Calculated properties

Formula, Space group, System, Theory, Result
ordered Cd0.6Hg0.4Se, I-4m2, -3.6% (110) biaxial strain, DFT-PBEsol, strain normal to the (110) plane 5.123 %
MgAg2SiS4, I-4, -, SevenNet-0 (machine-learned potential), bulk modulus 51 GPa